Calculated properties

Within HSE, Cr-site Pt in AlGa2CrO6 (R3, rhombohedral) (site fraction 1/4) is found to have a theoretical widest gap near the Fermi level of 2.281 eV, a theoretical gap between filled and empty levels of 1.613 eV, a net spin moment of the cell of 10 μB and a largest spin moment on one atom of 2.876 μB.